- CdHg5S4Te2 (P3m1), [11-20] axis strained uniaxially by +3%: Stillinger-Weber (force field) wavenumber of the lowest-lying optical phonon at the Brillouin zone centre (negative if imaginary) 23.21 cm-1